* orthorhombic CaTiO3, temperature: 300: Boltzmann equation in PET-MAD, on a structure that the potential relaxed and DFT didn't coherence fraction κ_C/κ_L at room temperature (MLIP, BTE) 30.00 %, relative contribution of four-phonon processes to the scattering of heat-carrying modes at room temperature, from the Boltzmann transport equation with a machine-learned potential 16.0 %, cutoff MFP giving half of the total lattice thermal conductivity at room temperature by the BTE with a machine-learned force field 3.0 nm, MLIP lattice thermal conductivity in the a direction at room temperature from the phonon BTE 4.68 W/mK, MLIP-based phonon thermal conductivity in the b direction at room temperature from Boltzmann transport theory 4.55 W/mK, lattice thermal conductivity κ_L in the c direction at room temperature from the phonon BTE with a machine learning interatomic potential 4.39 W/mK [expt.: thermal conductivity 4.7 W/(m K) (ceramic, 298 K, 2.2% porosity), thermal conductivity 4.7 W/(m K) (298 K)]
* Cu2CoO4 in C2/m: r²SCAN+U E_form -0.82 eV atom⁻¹